Relaxed structures from a DFT study of Mo(N(CH3)2)4 adsorbed on Mo(110) precovered with 14.3 Zn per nm²

They can include metastable forms and reference structures, such as a clean host or a free molecule. Learned potentials proposed many of the starting structures, and made any amorphous part.

A slab (C8H24Mo101N4Zn25, net moment 0.5 μB), relaxed in rev-vdW-DF2 with the first 50 atoms held:
162
Lattice="13.6343 0 0 -4.5448 12.8545 0 0 0 30" pbc="T T F"
Mo 0 0 6
Mo 2.727 0 6
Mo 5.454 0 6
Mo 8.181 0 6
Mo 10.907 0 6
Mo -0.909 2.571 6
Mo 1.818 2.571 6
Mo 4.545 2.571 6
Mo 7.272 2.571 6
Mo 9.998 2.571 6
Mo -1.818 5.142 6
Mo 0.909 5.142 6
Mo 3.636 5.142 6
Mo 6.363 5.142 6
Mo 9.089 5.142 6
Mo -2.727 7.713 6
Mo 0 7.713 6
Mo 2.727 7.713 6
Mo 5.454 7.713 6
Mo 8.181 7.713 6
Mo -3.636 10.284 6
Mo -0.909 10.284 6
Mo 1.818 10.284 6
Mo 4.545 10.284 6
Mo 7.272 10.284 6
Mo 0.909 1.286 8.226
Mo 3.636 1.286 8.226
Mo 6.363 1.286 8.226
Mo 9.089 1.286 8.226
Mo 11.816 1.286 8.226
Mo 0 3.856 8.226
Mo 2.727 3.856 8.226
Mo 5.454 3.856 8.226
Mo 8.181 3.856 8.226
Mo 10.907 3.856 8.226
Mo -0.909 6.427 8.226
Mo 1.818 6.427 8.226
Mo 4.545 6.427 8.226
Mo 7.272 6.427 8.226
Mo 9.999 6.427 8.226
Mo -1.818 8.998 8.226
Mo 0.909 8.998 8.226
Mo 3.636 8.998 8.226
Mo 6.363 8.998 8.226
Mo 9.089 8.998 8.226
Mo -2.727 11.569 8.226
Mo 0 11.569 8.226
Mo 2.727 11.569 8.226
Mo 5.454 11.569 8.226
Mo 8.181 11.569 8.226
Mo 0 0.001 10.454
Mo 2.727 0 10.454
Mo 5.454 0 10.454
Mo 8.181 0 10.454
Mo 10.907 0 10.454
Mo -0.909 2.571 10.455
Mo 1.818 2.571 10.455
Mo 4.544 2.57 10.454
Mo 7.272 2.57 10.453
Mo 9.999 2.571 10.454
Mo -1.817 5.141 10.454
Mo 0.909 5.141 10.454
Mo 3.635 5.141 10.453
Mo 6.363 5.141 10.452
Mo 9.09 5.141 10.452
Mo -2.726 7.713 10.453
Mo 0 7.713 10.454
Mo 2.726 7.713 10.454
Mo 5.453 7.713 10.452
Mo 8.181 7.713 10.452
Mo -3.636 10.284 10.453
Mo -0.908 10.284 10.454
Mo 1.818 10.284 10.454
Mo 4.544 10.284 10.454
Mo 7.272 10.284 10.453
Mo 0.909 1.285 12.638
Mo 3.636 1.285 12.638
Mo 6.362 1.285 12.636
Mo 9.089 1.285 12.637
Mo 11.816 1.285 12.639
Mo 0 3.857 12.639
Mo 2.727 3.856 12.637
Mo 5.454 3.855 12.634
Mo 8.18 3.855 12.635
Mo 10.907 3.856 12.637
Mo -0.909 6.427 12.636
Mo 1.817 6.427 12.636
Mo 4.543 6.425 12.631
Mo 7.271 6.426 12.628
Mo 9.998 6.427 12.633
Mo -1.817 8.999 12.635
Mo 0.909 8.998 12.638
Mo 3.636 8.998 12.638
Mo 6.364 8.999 12.633
Mo 9.09 8.998 12.636
Mo -2.726 11.57 12.634
Mo 0 11.569 12.638
Mo 2.727 11.569 12.638
Mo 5.454 11.569 12.635
Mo 8.181 11.569 12.635
Zn -0.905 2.568 14.829
Zn 1.824 2.567 14.828
Zn 4.55 2.569 14.828
Zn 7.277 2.566 14.826
Zn 10.003 2.565 14.828
Zn -1.811 5.139 14.829
Zn 0.917 5.139 14.829
Zn 3.643 5.14 14.828
Zn 6.37 5.138 14.819
Zn 9.098 5.138 14.82
Zn -2.719 7.707 14.819
Zn 0.004 7.708 14.83
Zn 2.729 7.708 14.829
Zn 5.456 7.704 14.808
Zn 8.179 7.703 14.815
Zn -3.629 10.284 14.823
Zn -0.903 10.278 14.829
Zn 1.825 10.279 14.829
Zn 4.553 10.284 14.826
Zn 7.28 10.28 14.827
Zn -4.542 12.85 14.829
Zn -1.815 12.849 14.828
Zn 6.367 12.847 14.831
Zn 0.913 12.852 14.828
Zn 3.64 12.852 14.83
H 6.385 4.556 17.711
H 8.893 4.737 17.703
H 9.104 7.76 17.734
H 5.704 7.506 17.762
H 5.353 9.242 17.985
H 9.202 9.527 17.958
C 5.225 8.236 18.43
C 9.487 8.55 18.395
H 10.593 8.491 18.39
H 4.14 8.017 18.455
C 6.419 4.789 18.794
C 8.836 4.967 18.785
H 9.688 5.613 19.041
H 5.483 5.303 19.059
N 7.573 5.632 19.092
H 6.467 3.829 19.34
H 8.934 4.011 19.334
N 8.965 8.388 19.749
N 5.8 8.161 19.771
Mo 7.46 7.241 20.148
H 9.125 10.451 20.249
H 5.362 10.184 20.267
C 9.409 9.456 20.64
C 5.231 9.162 20.668
H -3.124 9.44 20.738
H 4.145 8.992 20.793
H 8.969 9.332 21.64
H 5.705 9.109 21.658
N 7.502 6.8 22.042
H 5.414 6.535 22.192
H 9.608 6.842 22.174
C 6.329 6.318 22.761
C 8.74 6.495 22.751
H 6.377 5.227 22.94
H 8.852 5.408 22.929
H 6.248 6.812 23.748
H 8.757 6.997 23.737

A slab (C8H24Mo101N4Zn25, net moment 0.5 μB), relaxed in rev-vdW-DF2 with the first 50 atoms held:
162
Lattice="13.6343 0 0 -4.5448 12.8545 0 0 0 30" pbc="T T F"
Mo 0 0 6
Mo 2.727 0 6
Mo 5.454 0 6
Mo 8.181 0 6
Mo 10.907 0 6
Mo -0.909 2.571 6
Mo 1.818 2.571 6
Mo 4.545 2.571 6
Mo 7.272 2.571 6
Mo 9.998 2.571 6
Mo -1.818 5.142 6
Mo 0.909 5.142 6
Mo 3.636 5.142 6
Mo 6.363 5.142 6
Mo 9.089 5.142 6
Mo -2.727 7.713 6
Mo 0 7.713 6
Mo 2.727 7.713 6
Mo 5.454 7.713 6
Mo 8.181 7.713 6
Mo -3.636 10.284 6
Mo -0.909 10.284 6
Mo 1.818 10.284 6
Mo 4.545 10.284 6
Mo 7.272 10.284 6
Mo 0.909 1.286 8.226
Mo 3.636 1.286 8.226
Mo 6.363 1.286 8.226
Mo 9.089 1.286 8.226
Mo 11.816 1.286 8.226
Mo 0 3.856 8.226
Mo 2.727 3.856 8.226
Mo 5.454 3.856 8.226
Mo 8.181 3.856 8.226
Mo 10.907 3.856 8.226
Mo -0.909 6.427 8.226
Mo 1.818 6.427 8.226
Mo 4.545 6.427 8.226
Mo 7.272 6.427 8.226
Mo 9.999 6.427 8.226
Mo -1.818 8.998 8.226
Mo 0.909 8.998 8.226
Mo 3.636 8.998 8.226
Mo 6.363 8.998 8.226
Mo 9.089 8.998 8.226
Mo -2.727 11.569 8.226
Mo 0 11.569 8.226
Mo 2.727 11.569 8.226
Mo 5.454 11.569 8.226
Mo 8.181 11.569 8.226
Mo 0 0 10.454
Mo 2.726 0 10.453
Mo 5.454 0 10.453
Mo 8.181 -0.001 10.452
Mo 10.908 -0.001 10.453
Mo -0.908 2.571 10.454
Mo 1.818 2.571 10.454
Mo 4.544 2.571 10.453
Mo 7.271 2.571 10.452
Mo 9.999 2.571 10.453
Mo -1.817 5.142 10.454
Mo 0.909 5.142 10.454
Mo 3.635 5.142 10.454
Mo 6.363 5.142 10.453
Mo 9.09 5.142 10.453
Mo -2.727 7.713 10.454
Mo 0 7.712 10.455
Mo 2.727 7.712 10.454
Mo 5.453 7.713 10.454
Mo 8.181 7.713 10.454
Mo -3.636 10.284 10.455
Mo -0.909 10.283 10.454
Mo 1.818 10.283 10.453
Mo 4.545 10.283 10.454
Mo 7.272 10.284 10.454
Mo 0.909 1.286 12.637
Mo 3.635 1.285 12.634
Mo 6.362 1.285 12.633
Mo 9.09 1.286 12.628
Mo 11.817 1.285 12.636
Mo 0 3.856 12.637
Mo 2.727 3.856 12.637
Mo 5.454 3.857 12.633
Mo 8.181 3.857 12.634
Mo 10.908 3.857 12.636
Mo -0.909 6.427 12.637
Mo 1.818 6.427 12.638
Mo 4.545 6.427 12.637
Mo 7.272 6.428 12.634
Mo 9.999 6.428 12.633
Mo -1.818 8.998 12.639
Mo 0.909 8.997 12.636
Mo 3.636 8.998 12.637
Mo 6.362 8.998 12.637
Mo 9.089 8.998 12.638
Mo -2.727 11.569 12.638
Mo -0.001 11.567 12.632
Mo 2.726 11.568 12.636
Mo 5.454 11.568 12.635
Mo 8.181 11.569 12.639
Zn 0.003 0 14.829
Zn 2.728 0.001 14.829
Zn 8.193 0.002 14.811
Zn -0.907 2.57 14.829
Zn 1.819 2.57 14.83
Zn 4.546 2.567 14.821
Zn 7.268 2.571 14.822
Zn 10.002 2.56 14.811
Zn -1.816 5.14 14.829
Zn 0.91 5.141 14.829
Zn 3.637 5.141 14.828
Zn 6.367 5.141 14.822
Zn 9.092 5.145 14.82
Zn 0 7.713 14.828
Zn 2.728 7.711 14.829
Zn 5.455 7.712 14.83
Zn 8.18 7.71 14.829
Zn 10.907 7.708 14.828
Zn -3.633 10.281 14.827
Zn -0.905 10.286 14.829
Zn 1.819 10.28 14.827
Zn 4.546 10.282 14.829
Zn 7.272 10.281 14.829
Zn 6.37 12.849 14.831
Zn 0.905 12.851 14.817
H 6.752 0.582 17.706
H 4.592 2.691 17.709
H 8.749 3.454 17.723
H 6.034 4.755 17.726
H 10.312 2.608 17.89
H 3.536 12.257 17.881
C 9.629 3.336 18.371
H 10.156 4.309 18.413
H 1.879 11.816 18.38
C 2.612 12.645 18.353
C 4.826 2.577 18.786
C 6.213 4.564 18.802
H 4.792 1.505 19.028
N 6.146 3.131 19.076
H 7.206 4.962 19.057
H 4.034 3.098 19.356
H 5.447 5.122 19.373
N 7.409 0.303 19.697
N 9.232 2.905 19.709
Mo 7.478 2.192 20.106
H 4.388 11.74 20.149
H 11.084 1.953 20.153
C 10.383 2.694 20.581
C 3.447 12.142 20.569
H 10.941 3.639 20.716
H 2.748 11.293 20.691
H 10.058 2.34 21.57
H 3.657 12.561 21.564
N 7.134 2.422 22.006
H 5.837 0.763 22.14
H 8.255 4.204 22.161
C 6.127 1.649 22.723
C 7.517 3.627 22.734
H 5.217 2.247 22.923
H 6.644 4.279 22.935
H 6.521 1.307 23.699
H 7.966 3.364 23.711

A slab (C8H24Mo101N4Zn25, net moment 0.5 μB), relaxed in rev-vdW-DF2 with the first 50 atoms held:
162
Lattice="13.6343 0 0 -4.5448 12.8545 0 0 0 30" pbc="T T F"
Mo 0 0 6
Mo 2.727 0 6
Mo 5.454 0 6
Mo 8.181 0 6
Mo 10.907 0 6
Mo -0.909 2.571 6
Mo 1.818 2.571 6
Mo 4.545 2.571 6
Mo 7.272 2.571 6
Mo 9.998 2.571 6
Mo -1.818 5.142 6
Mo 0.909 5.142 6
Mo 3.636 5.142 6
Mo 6.363 5.142 6
Mo 9.089 5.142 6
Mo -2.727 7.713 6
Mo 0 7.713 6
Mo 2.727 7.713 6
Mo 5.454 7.713 6
Mo 8.181 7.713 6
Mo -3.636 10.284 6
Mo -0.909 10.284 6
Mo 1.818 10.284 6
Mo 4.545 10.284 6
Mo 7.272 10.284 6
Mo 0.909 1.286 8.226
Mo 3.636 1.286 8.226
Mo 6.363 1.286 8.226
Mo 9.089 1.286 8.226
Mo 11.816 1.286 8.226
Mo 0 3.856 8.226
Mo 2.727 3.856 8.226
Mo 5.454 3.856 8.226
Mo 8.181 3.856 8.226
Mo 10.907 3.856 8.226
Mo -0.909 6.427 8.226
Mo 1.818 6.427 8.226
Mo 4.545 6.427 8.226
Mo 7.272 6.427 8.226
Mo 9.999 6.427 8.226
Mo -1.818 8.998 8.226
Mo 0.909 8.998 8.226
Mo 3.636 8.998 8.226
Mo 6.363 8.998 8.226
Mo 9.089 8.998 8.226
Mo -2.727 11.569 8.226
Mo 0 11.569 8.226
Mo 2.727 11.569 8.226
Mo 5.454 11.569 8.226
Mo 8.181 11.569 8.226
Mo 0 0 10.454
Mo 2.727 0 10.454
Mo 5.454 0.001 10.455
Mo 8.18 0 10.454
Mo 10.908 -0.001 10.454
Mo -0.909 2.571 10.453
Mo 1.819 2.57 10.453
Mo 4.545 2.571 10.454
Mo 7.271 2.571 10.454
Mo 9.998 2.571 10.453
Mo -1.818 5.142 10.452
Mo 0.91 5.142 10.452
Mo 3.636 5.142 10.454
Mo 6.363 5.142 10.454
Mo 9.089 5.142 10.453
Mo -2.727 7.713 10.453
Mo 0 7.713 10.453
Mo 2.728 7.713 10.453
Mo 5.454 7.713 10.454
Mo 8.18 7.713 10.454
Mo -3.636 10.284 10.454
Mo -0.909 10.285 10.453
Mo 1.818 10.284 10.454
Mo 4.545 10.284 10.454
Mo 7.272 10.284 10.454
Mo 0.909 1.286 12.636
Mo 3.636 1.286 12.638
Mo 6.363 1.286 12.639
Mo 9.089 1.285 12.635
Mo 11.816 1.284 12.634
Mo 0 3.856 12.628
Mo 2.728 3.857 12.634
Mo 5.454 3.857 12.637
Mo 8.181 3.856 12.635
Mo 10.907 3.856 12.634
Mo -0.909 6.428 12.632
Mo 1.819 6.428 12.636
Mo 4.545 6.428 12.637
Mo 7.272 6.427 12.637
Mo 9.998 6.427 12.633
Mo -1.817 8.999 12.634
Mo 0.91 9.001 12.632
Mo 3.637 8.999 12.635
Mo 6.363 8.998 12.638
Mo 9.09 8.998 12.637
Mo -2.727 11.57 12.637
Mo 0 11.57 12.637
Mo 2.727 11.569 12.639
Mo 5.454 11.569 12.638
Mo 8.181 11.569 12.637
Zn 2.727 0 14.829
Zn 8.184 0.002 14.828
Zn 10.91 0.001 14.83
Zn -0.901 2.571 14.808
Zn 1.825 2.569 14.83
Zn 4.548 2.572 14.829
Zn 7.275 2.572 14.829
Zn 9.999 2.57 14.825
Zn -1.819 5.145 14.823
Zn 0.91 5.132 14.813
Zn 3.635 5.141 14.829
Zn 6.363 5.142 14.83
Zn 9.092 5.139 14.823
Zn -2.724 7.713 14.82
Zn 0 7.72 14.813
Zn 2.731 7.714 14.825
Zn 5.456 7.712 14.829
Zn 8.182 7.712 14.828
Zn -3.635 10.283 14.83
Zn -0.91 10.284 14.83
Zn 1.816 10.28 14.829
Zn 4.543 10.283 14.828
Zn 7.272 10.284 14.829
Zn -4.543 12.853 14.829
Zn 0.911 12.853 14.827
H 9.465 5.289 17.735
H -0.108 6.486 17.697
H 10.658 7.506 17.695
H 11.841 3.436 17.76
H -0.337 2.42 17.938
H 1.544 5.844 17.903
C 12.343 2.713 18.418
C 0.775 6.503 18.352
H 1.18 7.534 18.352
H 11.709 1.807 18.48
C 9.715 5.23 18.812
C 10.87 7.36 18.773
H -1.821 7.873 19.006
H 9.803 4.168 19.082
N 10.966 5.936 19.078
H 10.051 7.842 19.34
H 8.873 5.673 19.376
N -1.077 3.285 19.745
N 0.423 6.084 19.706
Mo -1.234 5.176 20.119
H 0.614 2.074 20.197
H 2.375 5.383 20.189
C -0.361 2.369 20.627
C 1.586 6.049 20.587
H 2.024 7.06 20.685
H 12.685 1.445 20.782
H -0.185 2.835 21.608
H 1.301 5.697 21.589
N -1.599 5.396 22.016
H -0.71 7.308 22.131
H 10.959 3.59 22.191
C -1.368 6.653 22.719
C 11.135 4.517 22.753
H 10.158 5 22.946
H -2.315 7.194 22.913
H 11.572 4.249 23.734
H -0.886 6.468 23.698

A slab (C8H24Mo101N4Zn25, net moment 0.5 μB), relaxed in rev-vdW-DF2 with the first 50 atoms held:
162
Lattice="13.6343 0 0 -4.5448 12.8545 0 0 0 30" pbc="T T F"
Mo 0 0 6
Mo 2.727 0 6
Mo 5.454 0 6
Mo 8.181 0 6
Mo 10.907 0 6
Mo -0.909 2.571 6
Mo 1.818 2.571 6
Mo 4.545 2.571 6
Mo 7.272 2.571 6
Mo 9.998 2.571 6
Mo -1.818 5.142 6
Mo 0.909 5.142 6
Mo 3.636 5.142 6
Mo 6.363 5.142 6
Mo 9.089 5.142 6
Mo -2.727 7.713 6
Mo 0 7.713 6
Mo 2.727 7.713 6
Mo 5.454 7.713 6
Mo 8.181 7.713 6
Mo -3.636 10.284 6
Mo -0.909 10.284 6
Mo 1.818 10.284 6
Mo 4.545 10.284 6
Mo 7.272 10.284 6
Mo 0.909 1.286 8.226
Mo 3.636 1.286 8.226
Mo 6.363 1.286 8.226
Mo 9.089 1.286 8.226
Mo 11.816 1.286 8.226
Mo 0 3.856 8.226
Mo 2.727 3.856 8.226
Mo 5.454 3.856 8.226
Mo 8.181 3.856 8.226
Mo 10.907 3.856 8.226
Mo -0.909 6.427 8.226
Mo 1.818 6.427 8.226
Mo 4.545 6.427 8.226
Mo 7.272 6.427 8.226
Mo 9.999 6.427 8.226
Mo -1.818 8.998 8.226
Mo 0.909 8.998 8.226
Mo 3.636 8.998 8.226
Mo 6.363 8.998 8.226
Mo 9.089 8.998 8.226
Mo -2.727 11.569 8.226
Mo 0 11.569 8.226
Mo 2.727 11.569 8.226
Mo 5.454 11.569 8.226
Mo 8.181 11.569 8.226
Mo 0 0 10.454
Mo 2.727 -0.001 10.454
Mo 5.454 0 10.454
Mo 8.181 0 10.454
Mo 10.907 0 10.454
Mo -0.91 2.571 10.454
Mo 1.818 2.571 10.453
Mo 4.545 2.571 10.453
Mo 7.272 2.571 10.454
Mo 9.998 2.571 10.454
Mo -1.818 5.142 10.454
Mo 0.908 5.142 10.453
Mo 3.636 5.141 10.452
Mo 6.363 5.142 10.452
Mo 9.09 5.142 10.454
Mo -2.727 7.713 10.454
Mo -0.001 7.713 10.453
Mo 2.726 7.714 10.452
Mo 5.454 7.713 10.453
Mo 8.182 7.713 10.453
Mo -3.635 10.284 10.455
Mo -0.909 10.284 10.454
Mo 1.818 10.284 10.454
Mo 4.545 10.284 10.453
Mo 7.272 10.284 10.454
Mo 0.908 1.284 12.633
Mo 3.635 1.285 12.634
Mo 6.362 1.286 12.636
Mo 9.089 1.286 12.637
Mo 11.816 1.286 12.637
Mo 0 3.856 12.636
Mo 2.727 3.856 12.635
Mo 5.454 3.856 12.632
Mo 8.181 3.857 12.637
Mo 10.907 3.857 12.638
Mo -0.909 6.427 12.636
Mo 1.817 6.426 12.63
Mo 4.546 6.429 12.63
Mo 7.273 6.428 12.633
Mo 9.999 6.427 12.637
Mo -1.818 8.998 12.639
Mo 0.909 8.998 12.636
Mo 3.636 8.999 12.636
Mo 6.364 9 12.632
Mo 9.09 8.998 12.637
Mo -2.726 11.569 12.638
Mo 0.001 11.569 12.638
Mo 2.727 11.57 12.637
Mo 5.454 11.57 12.636
Mo 8.181 11.569 12.639
Zn 0.002 0.004 14.828
Zn 2.729 0.001 14.829
Zn 5.455 0.002 14.83
Zn 8.181 0.001 14.83
Zn -0.91 2.572 14.829
Zn 1.816 2.564 14.819
Zn 4.54 2.571 14.823
Zn 7.271 2.57 14.827
Zn 9.998 2.571 14.829
Zn -1.817 5.143 14.83
Zn 0.907 5.149 14.817
Zn 3.645 5.144 14.819
Zn 6.364 5.144 14.819
Zn 9.091 5.142 14.829
Zn -0.005 7.714 14.831
Zn 2.716 7.71 14.813
Zn 5.459 7.714 14.815
Zn 8.18 7.711 14.829
Zn 10.906 7.712 14.829
Zn -0.908 10.284 14.829
Zn 1.819 10.284 14.828
Zn 4.546 10.286 14.827
Zn 7.27 10.28 14.829
Zn 9.997 10.285 14.827
Zn 6.364 12.853 14.828
H 5.512 3.214 17.726
H 2.671 4.216 17.721
H 6.707 5.432 17.714
H 4.311 7.26 17.712
H 1.024 4.88 17.895
H 2.859 8.282 17.888
H 1.367 3.199 18.395
C 1.783 4.225 18.368
C 3.823 8.004 18.358
H 4.457 8.911 18.377
C 5.314 3.379 18.802
C 6.465 5.512 18.792
H 6.377 6.579 19.04
H 4.374 2.869 19.057
N 5.219 4.809 19.083
H 6.139 2.91 19.371
H 7.314 5.082 19.357
N 2.128 4.679 19.713
N 3.637 7.472 19.705
Mo 3.788 5.588 20.114
H 0.179 5.404 20.167
H 1.962 8.705 20.157
C 0.961 4.744 20.586
C 2.944 8.416 20.576
H 0.516 3.738 20.708
H 3.541 9.34 20.693
H 1.242 5.12 21.581
H 2.785 7.978 21.572
N 4.158 5.396 22.014
H 5.253 7.195 22.148
H 3.255 3.495 22.166
C 3.923 4.153 22.739
C 5.071 6.281 22.729
H 4.867 3.607 22.933
H 6.045 5.792 22.923
H 3.451 4.358 23.719
H 4.644 6.571 23.708
